First-principles data

formula	space group	case	method	remark	result
GaCoGd	No. 62	-	r2SCAN	-	volumetric mass density 8.59 g/cc; E_compound − E_competing phases 117 meV/atom; cohesive energy Ec 4.21 eV per atom; electronic DOS g(EF) 0.63 per eV per atom
Ba₂AsI	No. 166	-	HSE06	-	calculated band gap Eg 1.81 eV
CuMnC₂O₆	No. 2	start: HSE06	spin-polarised G0W0@HSE06	-	HSE06+G0W0 offset of the lowest empty d level above the conduction band minimum 0.00 eV
CuBS₂	No. 33	-	PBE	-	volumetric mass density 4.01 g/cc; E_compound − E_competing phases -23 meV/atom; cohesive energy Ec 4.32 eV per atom
NiSrNa₂F₆	No. 7	-	r2SCAN	the magnetic order is undecided	net magnetic moment μ 0.20 Bohr magnetons per atom
Co₅O₈	No. 216	-	r2SCAN+rVV10	-	E_f -1.26 eV per atom
Hg₃O₆S	No. 8	-	r2SCAN+rVV10	-	calculated minimum direct band gap 1.80 eV
stannite SnZnAg₂S₄	-	-	r2SCAN+rVV10	-	bulk modulus 65 GPa
Pb₃S₂Br₂	No. 166	-	r2SCAN+rVV10	-	V/N 29.8 A^3/atom
ThSbN	No. 129	-	r2SCAN	-	V/N 21.4 A^3/atom
ScSO₄Br	No. 15	-	HSE06	-	calculated band gap Eg 5.04 eV
AlCoCa₂O₅	No. 5	-	r2SCAN	-	calculated band gap Eg 0.21 eV
Nb₄Cr₂O₁₃	No. 12	-	r2SCAN+U	-	calculated minimum direct band gap 2.11 eV
Nb₂TiO₃	No. 123	-	r2SCAN+U	-	rigidity modulus 146 GPa; E 367 GPa
InCsI₂	No. 166	-	HSE06	-	calculated minimum direct band gap 3.33 eV
VLuO₄	No. 63	-	r2SCAN+U	-	net magnetic moment μ 0.00 Bohr magnetons per atom
Se3Br2	C2/m	-	r2SCAN+D4	-	V/N 35.9 A^3/atom
WNbCr₂O₈	No. 5	-	r2SCAN	-	net magnetic moment μ 0.58 Bohr magnetons per atom
UGeTe	No. 139	-	r2SCAN+rVV10	-	E_f -0.74 eV per atom
SrLi₂RbH₅	No. 123	-	PBE	-	net magnetic moment μ 0.00 Bohr magnetons per atom
Li₂BeH₇N₃	No. 1	-	HSE06	-	calculated band gap Eg 5.23 eV
RbGd2F7	Cmcm	-	PBE	-	net magnetic moment μ 0.00 Bohr magnetons per atom
inverse perovskite PbEu₃O	-	-	r2SCAN+rVV10	-	rigidity modulus 40.7 GPa; E 99 GPa
RuCrBa₂O₆	No. 164	-	r2SCAN	-	max. atomic moment 2.01 Bohr magnetons; Js 0.00 T; energy of the lowest non-ferromagnetic order relative to the ferromagnetic state -221 meV per magnetic atom
Rh₃Ti₅	No. 229	-	PBE	-	net magnetic moment μ 0.00 Bohr magnetons per atom
Al₇Pt₂Rh₄	No. 166	-	PBEsol	-	PBEsol orientation-averaged coefficient of linear thermal expansion α at 300 K in the full quasiharmonic approximation 9.5 ppm/°C; degree of compensation of positive thermal expansion by NTE modes at T = 300 K, calculated with PBEsol 0.0 %
Li2RuO3	C2/m	-	r2SCAN	the magnetic order is undecided	max. atomic moment 1.19 Bohr magnetons; Js 0.44 T; absolute DOS spin polarization at EF 100 %; energy of the lowest non-ferromagnetic order relative to the ferromagnetic state 1 meV per magnetic atom
Ti₂Lu₂O₅Se₂	No. 139	-	HSE06	-	calculated minimum direct band gap 1.27 eV; volumetric mass density 6.70 g/cc; E_compound − E_competing phases -1 meV/atom
BaSrMo2O6	P4/mmm	double counting: following, kelvin: 600	PBEsol+DMFT at 600 K	-	DMFT magnetic-ion character of the band-edge states (lesser of the two edge values, 0 if there is no gap or a broad band defines it) 0.0 %
MoCrCl₆	No. 146	-	r2SCAN+U	-	V/N 23.3 A^3/atom
ZnSr₂PN	No. 194	-	r2SCAN	-	volumetric mass density 4.47 g/cc; E_compound − E_competing phases 110 meV/atom; cohesive energy Ec 3.51 eV per atom
CdAuY	No. 189	-	r2SCAN	-	bulk modulus 88 GPa